First-principles data

DFT (r2SCAN) gives Sn_As (q = 0) in AsLiSn in R-3m, #166 (24 atoms per supercell) a calculated gap between filled and empty levels of 0.000 eV.
DFT (LDA) gives Cd_i (q = 0) in Cd3SSe2 in P63mc, #186 (48 atoms per supercell) a calculated gap between filled and empty levels of 0.000 eV.